With r2SCAN+D3(BJ), we obtain for monoclinic SrN₃Br [P2₁/m, No. 11] (keeping the SrN₃Cl lattice) a calculated band gap of 4.22 eV.

With HSE06, we obtain for SrBiPO6 [P312] a calculated band gap of 3.04 eV.

With HSE06, we obtain for CuAl2-type NiTa₂ (-2% (100) biaxial strain) a calculated band gap of 0.00 eV. In the lab, unstrained NiTa2 (C16, I4/mcm) shows a band gap of 0 eV (a metal, no gap).

With HSE06, we obtain for tetragonal Mo₃Nb₅ [P4/mmm, No. 123] (external pressure of 4.5 GPa) a calculated band gap of 0.00 eV.

Calculations on Ca2Co4B4ON [Cmmm] (+2.4% uniaxial strain along [100], other dimensions held) with r2SCAN yield a calculated band gap of 0.00 eV.

With HSE06, we obtain for monoclinic AuAgBa₂O₄ [C2/m, No. 12] (strained +1.12% in shear between [100] and [001]) a calculated band gap of 2.15 eV.

With GAM, we obtain for hexagonal tantalum diboride a calculated band gap of 0.00 eV. In experiments on it, the band gap is 0 eV (metallic, no gap).

Calculations on trigonal GaB₂N₂P [P3m1, No. 156] with rVV10 yield a calculated band gap of 0.00 eV.

With HSE06, we obtain for AgGaS2 [I-42d] (on the lattice of AgInS2) a calculated band gap of 1.88 eV. In the lab, unstrained AgGaS2 (I-42d) shows a band gap of 2.56 eV.

With PBEsol, we obtain for orthorhombic Pb₄SrSeS₄ [Imm2, No. 44] a calculated band gap of 0.83 eV.

With WC, we obtain for Ca2Ge [Fm-3m] (-0.75% biaxial strain in the (001) plane) a calculated band gap of 0.49 eV.

With r2SCAN, we obtain for monoclinic ordered BaSi₀.₅Ge₀.₅O₃ [P2₁, No. 4] a calculated band gap of 4.56 eV.

Calculations on SrHN [Cmcm] with HSE06 yield a calculated band gap of 2.38 eV.

Calculations on KNa2Bi [Fm-3m] (on the lattice of KNa2Sb) with B3PW91 yield a calculated band gap of 1.22 eV.

With HISS, we obtain for tetragonal AgHfSc₄ [P4/mmm, No. 123] a calculated band gap of 0.00 eV.

Calculations on tetragonal ordered MoGe₀.₅Si₁.₅ [P4mm, No. 99] with PBEsol yield a calculated band gap of 0.00 eV.